## bare Ru(0001), butylphosphonic acid adsorbed, 1.01 nm² cell
transition-state theory on r2SCAN+rVV10 results
Arrhenius activation energy E_a,des for desorption of the intact molecule, T = 250 °C: 1.76 eV
log10 of the desorption prefactor of the molecularly adsorbed species in s⁻¹ at 250 °C: 18.9
150 °C rate constant for desorption as the intact molecule, as log10(k/s⁻¹): -2.1
250 °C rate constant for desorption as the intact molecule, as log10(k/s⁻¹): 2.0
350 °C rate constant for desorption as the intact molecule, as log10(k/s⁻¹): 4.7
450 °C rate constant for desorption as the intact molecule, as log10(k/s⁻¹): 6.6

## amorphous Al₂O₃ with 7.2 OH/nm², MoCl5 adsorbed on a full inhibitor layer of 1,3-diisopropylimidazol-2-ylidene (bound by IiPr → IiPr*; 0.9 per nm²), 1.11 nm² surface unit cell
transition-state theory on HSE06-D3(BJ)//r2SCAN+rVV10 results
remark: not checked against measurements; one patch of a glass that a learned potential made; the slab has a lower form; with estimated vibrations
Arrhenius activation energy E_a,des for desorption of the intact molecule, T = 400 °C: 2.08 eV
250 °C rate constant for desorption as the intact molecule, as log10(k/s⁻¹): -0.6
400 °C rate constant for desorption as the intact molecule, as log10(k/s⁻¹): 3.9
550 °C rate constant for desorption as the intact molecule, as log10(k/s⁻¹): 6.7

## clean W(110), MoCl5 adsorbed on a full inhibitor layer of thiophene (bound by thiophene → C4H4S*; 2.7 per nm²), 1.48 nm² surface unit cell
transition-state theory on rev-vdW-DF2//r2SCAN+rVV10 results
remark: not checked against measurements; the adsorbed precursor is ionized, so this holds only at about one per cell; with estimated vibrations
Arrhenius activation energy E_a,des for desorption of the intact molecule, T = 400 °C: 1.35 eV
250 °C rate constant for desorption as the intact molecule, as log10(k/s⁻¹): 3.8
400 °C rate constant for desorption as the intact molecule, as log10(k/s⁻¹): 6.8
550 °C rate constant for desorption as the intact molecule, as log10(k/s⁻¹): 8.6

## bare TiN(100), MoCl5 adsorbed on a full inhibitor layer of butyltrihydroxysilane (bound by Si(nBu)(OH)3 → SiC4H11O3* + ½ H2; 5.6 per nm²), less one molecule per cell,, 1.78 nm² cell
transition-state theory on rev-vdW-DF2//r2SCAN+rVV10 results
remark: not checked against measurements; the adsorbed precursor is ionized, so this holds only at about one per cell; with estimated vibrations
Arrhenius activation energy E_a,des for desorption of the intact molecule, T = 400 °C: 1.06 eV
250 °C rate constant for desorption as the intact molecule, as log10(k/s⁻¹): 6.6
400 °C rate constant for desorption as the intact molecule, as log10(k/s⁻¹): 8.9
550 °C rate constant for desorption as the intact molecule, as log10(k/s⁻¹): 10.3

## amorphous SiO₂ with 4.1 OH/nm², RuO4 adsorbed on a full inhibitor layer of 2,2,6,6-tetramethyl-3,5-heptanedione (enol) (bound by Hthd + OH* → C11H19O2* + H2O; 1.4 per nm²), less one molecule per cell,, 1.45 nm² surface unit cell
transition-state theory on rev-vdW-DF2//r2SCAN+rVV10 results
remark: not checked against measurements; one patch of a glass that a learned potential made; the slab has a lower form; with estimated vibrations
Arrhenius activation energy E_a,des for desorption of the intact molecule, T = 250 °C: 0.27 eV
150 °C rate constant for desorption as the intact molecule, as log10(k/s⁻¹): 12.1
250 °C rate constant for desorption as the intact molecule, as log10(k/s⁻¹): 12.8

## amorphous HfO2 with 6.7 OH per nm², trichloro(cyclopentadienyl)hafnium adsorbed on a full inhibitor layer of (dimethylamino)trimethylsilane (bound by SiMe3(NMe2) + H* → SiC3H9* + C2H7N; 2.5 per nm²), less one molecule per cell,, 1.19 nm² cell
transition-state theory on r2SCAN+rVV10 results
remark: not checked against measurements; one patch of a glass that a learned potential made; with estimated vibrations
Arrhenius activation energy E_a,des for desorption of the intact molecule, T = 250 °C: 1.31 eV
log10 of the desorption prefactor of the molecularly adsorbed species in s⁻¹ at 250 °C: 19.9
150 °C rate constant for desorption as the intact molecule, as log10(k/s⁻¹): 4.3
250 °C rate constant for desorption as the intact molecule, as log10(k/s⁻¹): 7.3
350 °C rate constant for desorption as the intact molecule, as log10(k/s⁻¹): 9.3

## amorphous Si₃N₄ with 4.3 NH₂ and 4.3 NH per 100 Å² of surface, (tert-butyl)(dimethylamino)dimethylsilane adsorbed, 1.16 nm² surface unit cell
transition-state theory on optB88-vdW//r2SCAN+rVV10 results
remark: not checked against measurements; one patch of a glass that a learned potential made; the slab has a lower form
Arrhenius activation energy E_a,des for desorption of the intact molecule, T = 250 °C: 0.75 eV
150 °C rate constant for desorption as the intact molecule, as log10(k/s⁻¹): 9.5
250 °C rate constant for desorption as the intact molecule, as log10(k/s⁻¹): 11.2
350 °C rate constant for desorption as the intact molecule, as log10(k/s⁻¹): 12.4
450 °C rate constant for desorption as the intact molecule, as log10(k/s⁻¹): 13.2

## clean Co(0001), MoO2Cl2 adsorbed on a full inhibitor layer of acetylacetone (enol) (bound by Hacac → C5H7O2* + ½ H2; 2.7 per nm²), 1.47 nm² surface unit cell
transition-state theory on r2SCAN+rVV10 results
remark: not checked against measurements; the adsorbed precursor is ionized, so this holds only at about one per cell; with estimated vibrations
Arrhenius activation energy E_a,des for desorption of the intact molecule, T = 400 °C: 0.59 eV
log10 of the desorption prefactor of the molecularly adsorbed species in s⁻¹ at 400 °C: 16.4
250 °C rate constant for desorption as the intact molecule, as log10(k/s⁻¹): 10.8
400 °C rate constant for desorption as the intact molecule, as log10(k/s⁻¹): 12.1
550 °C rate constant for desorption as the intact molecule, as log10(k/s⁻¹): 12.8